DFT results

Task: estimate the r2SCAN+rVV10 result for Rb3Pu3SnSe8 in R-3m, no. 166.
Answer: net magnetic moment 0.97 μB per atom

Q: What does DFT (r2SCAN) give for Cr6GaGe in Pm-3?
A: The net magnetic moment is 0.00 μB per atom.

Task: estimate the r2SCAN+U result for Ca3EuV4O12 in Pm, no. 6.
Answer: net magnetic moment 0.32 μB per atom

Q: What does DFT (r2SCAN) give for La4Ge2Bi in I-42d, no. 122?
A: The net magnetic moment is 0.10 μB per atom.